Computed values

compound & functional & remark & enthalpy change from reactants to products at 298 K [kJ mol⁻¹] \\
\hline
gas-phase silylation reaction ZnCl$_2$ + Si$_2$Cl$_6$ → Zn(SiCl$_3$)Cl + SiCl$_4$ & CCSD(T)//ωB97X-D3(BJ) & not checked against measurements & 2.9 \\